NdZrAs in P4/nmm by r²SCAN+rVV10 (remark: 4f moments left out) => largest atom-resolved magnetic moment 0.19 μ_B, magnetic polarization J 0.09 T, Fermi-level spin polarization magnitude 15 %, E(lowest non-FM order) − E(FM) 6 meV per magnetic atom
Rb3CrO(CO3)2 in Cmmm by PBE+U => net magnetization 0.00 μB/atom